DFT results

zincblende boron nitride, Cu incorporated on the B sublattice, charge +1, spin 3/2, about Td symmetry, nucleus: B with 4 N at 1.55 to 1.56 Å, 5.13 Å from the atom with the most spin, mean of 12 alike / PBEsol on HSE06 geometries / isotropic ¹¹B hyperfine coupling a: 0.06 MHz / axial ¹¹B hyperfine coupling b (A∥ = a + 2b): 0.31 MHz / quadrupole coupling eQVzz/h of ¹¹B: -0.07 MHz / net spin on the atom (in its Voronoi cell): 0.004 electrons